Simulation summary

Within r2SCAN meta-GGA, CoNi3H4 [Pm-3m] is found to have a magnetization M of 0.00 μB per atom.
ordered Hg0.5Cd0.5Te0.75Se0.25 [Pmm2] was studied in r²SCAN+rVV10, where its magnetization M equals 0.00 μB per atom.
Hf11Sn2N10 [P-6m2] was studied in r2SCAN meta-GGA, where its magnetization M equals 0.00 μB per atom.
Within r2SCAN meta-GGA, Ba4Bi2O [I4mm] is found to have a magnetization M of 0.00 μB per atom.